{"compound": "HfSnO4", "space_group": "Pmmm", "method": "r2SCAN+rVV10", "remark": "doubtful: it includes the strain energy of another functional's geometry", "ΔEf [eV per atom]": -2.96}
{"compound": "In2Ga2Te3Se", "system": "sheet", "method": "PBE", "remark": "doubtful: it includes the strain energy of another functional's geometry", "ΔEf [eV per atom]": -0.37}
{"compound": "Ta₃Nb₃C₅N", "space_group": "Pm", "method": "PBE", "ΔEf [eV per atom]": -0.34}
{"compound": "gamma-yttrium disilicate", "space_group": "P2₁/c", "method": "MACE-MPA-0+D3(BJ) (machine-learned potential)", "ΔEf [eV per atom]": -3.46}
{"compound": "hafnium scandium iron antimonide HfSc₅FeSb₂", "space_group": "Amm2", "method": "SCAN", "ΔEf [eV per atom]": -0.53}
{"compound": "cadmium phosphide Cd₂P₃", "space_group": "C2/m", "method": "PBEsol", "ΔEf [eV per atom]": 0.12}
{"compound": "SnSi₅Ge₆", "space_group": "P4̄m2", "method": "MACE-MPA-0 (machine-learned potential)", "ΔEf [eV per atom]": 0.05}
{"compound": "CdZnAs₂S₆", "space_group": "C2", "method": "rev-vdW-DF2", "remark": "doubtful: it includes the strain energy of another functional's geometry", "ΔEf [eV per atom]": -0.30}
{"compound": "Janus PtSSe", "space_group": "P3m1", "method": "rev-vdW-DF2", "ΔEf [eV per atom]": -0.45}
{"compound": "rutile vanadium dioxide", "space_group": "P4₂/mnm", "method": "PBEsol", "ΔEf [eV per atom]": -2.37, "experimental value": "formation enthalpy -713 kJ/mol (tetragonal)"}
{"compound": "CaAg₄Bi₂ intermetallic", "space_group": "R3̄m", "method": "MACE-MPA-0 (machine-learned potential)", "ΔEf [eV per atom]": -0.18}
{"compound": "BiSbTe₃", "space_group": "R3m", "system": "two-dimensional (2D) nanosheet, 1 layer", "method": "PBE+D3(BJ)", "ΔEf [eV per atom]": -0.08}